Formula; System; Method; Remark; Result
the gas-phase silylation Nb(CH3O)5 + Si2H6 → Nb(CH3O)4(SiH3) + SiH3OCH3; -; ωB97M-V//ωB97X-D3(BJ); not checked against measurements; singlet TS enthalpy relative to isolated reactants (T = 298 K) 74.1 kJ/mol
bare W(110); "reaction HfCl4 → HfCl3* + Cl* at a full inhibitor layer of N,N-dimethylaniline (bound by PhNMe2 → C8H10N* + ½ H2; 2.0 per nm²), less one molecule per cell,, 1.48 nm² cell, gas at 10 Pa"; transition-state theory on optB88-vdW//r²SCAN+rVV10; "not checked against measurements; from a constrained structure, not a true saddle; the product can fall back, so it assumes a further step that takes 1 s; with estimated vibrations"; "log10 of the net turnover frequency in s⁻¹ at 150 °C, neglecting competing reactions -3.9; log10 of the net turnover frequency in s⁻¹ at 250 °C, neglecting competing reactions -3.0; log10 of the net turnover frequency in s⁻¹ at 350 °C, neglecting competing reactions -2.5"